Compound, Symmetry, Theory, Result
W2CuPd3, Pmm2, WC, density of states within about 0.2 eV of the Fermi level 0.563 states/eV per atom
Lu4S, R-3m, r2SCAN, density of states within about 0.2 eV of the Fermi level 1.035 states/eV per atom
VAl, Cmmm, r2SCAN+D3(BJ)-ATM, "density of states within about 0.2 eV of the Fermi level 0.550 states/eV per atom; mean Fermi velocity 3.914 10⁵ m/s; Drude plasma energy (mean over directions) 4.692 eV; resistivity times mean free path, ρλ (mean over directions) 11.78 10⁻¹⁶ Ω m²"
gold bromide (AuBr3), R-3m, LDA, density of states within about 0.2 eV of the Fermi level 0.472 states/eV per atom; mean Fermi velocity 2.448 10⁵ m/s